First-principles data

r2SCAN+rVV10 predicts that PbCPH6Br3 [Pm, No. 6] has a formation energy from the elements of -0.45 eV per atom. r2SCAN predicts that the 193Ir Mössbauer spectrum of YIrPdSi2 [I-4m2] has an Ir Mössbauer isomer shift with respect to iridium metal of -0.13 mm/s. r2SCAN+rVV10 predicts that Y2ScZrBi4 [P2/m, No. 10] has a reflectance at a wavelength of 450 nm of 43 %, a reflectance at a wavelength of 550 nm of 44 %, a reflectance at a wavelength of 633 nm of 45 % and a reflectance at a wavelength of 650 nm of 45 %. r2SCAN+rVV10 gives Rb2SnBr2Cl4 [I4/mmm, No. 139] an energy above the ground-state hull of 5 meV atom⁻¹, an E_coh of 3.17 eV per atom, a ρ_calc of 3.68 g/cm³ and a formation energy E_f calculated with spin–orbit coupling (SOC) of -1.681 eV per atom.